Calculations on cubic GaV$_{4}$S$_{8}$ with r2SCAN+D3 yield a ΔH$_{f}$ of -1.1 eV/atom.

With PBE0, we obtain for Ba$_{2}$HgS$_{5}$ [Pnma] a ΔH$_{f}$ of -1.3 eV/atom.

With r2SCAN0, we obtain for PrRu4P12 [Im-3] a ΔH$_{f}$ of -0.9 eV/atom.

With vdW-DF3-opt2, we obtain for rubidium chlorate [R3m] a ΔH$_{f}$ of -0.9 eV/atom. Measurements on RbClO3 (R3m) find a formation enthalpy of -392.4 kJ/mol (298 K).